DFT results

With PBEsol, we obtain for MnFeIn2 [Fm-3m, cubic] an atomic volume of 15.9 Å3/atom. With HSE06, we obtain for Sr2AgAu3Al6 [P-6m2, hexagonal] a mean density of states in a window of roughly ±0.4 eV centred on EF of 0.264 states/eV per atom, a VRH shear modulus G of 47.08 GPa, a Hill-averaged Young's modulus of 118.2 GPa, a maximum zone-centre vibrational frequency of the computational cell of 357.4 cm⁻¹, a mixing energy relative to SrAg2Al3 and SrAu2Al3 in the P6/mmm structure of -1.349 meV atom⁻¹ and a Voigt-Reuss-Hill Poisson ratio ν_VRH of 0.256.